Within ωB97M-V/SMD//B3LYP-D4 with 12 explicit outer waters, the aqueous one-electron couple [WOF3(OH)(H2O)]⁻ + e⁻ ⇌ [WF3(OH)3]²⁻ (remark: the method's mean absolute error on like measurements is 0.19 V) is found to have an E° vs SHE of -1.18 V.